α-quartz SiO2(0001) with 9.7 geminal silanols per nm², etch step (*O)2SiF(OH) + HF(g) + H2O(g) → (*O)2SiF2 + H2O(g) + H2O(g) (HF replacing OH, with H2O as the proton's relay), 1.44 nm² cell
functional: HSE06-D3(BJ)//r2SCAN+rVV10
calculated HOMO–LUMO gap of the thin slab before the step, including surface states: 7.45 eV
highest occupied level of the slab relative to the vacuum level before reaction: -9.12 eV
slab LUMO energy vs. vacuum before the reaction step: -1.67 eV
calculated band gap Eg of the thin slab after reaction (surface states included, any gas-phase product removed): 7.41 eV
vacuum-aligned highest occupied level of the product slab, free of gaseous products: -9.09 eV
vacuum-referenced energy of the slab's lowest unoccupied state after reaction and desorption of any volatile product: -1.68 eV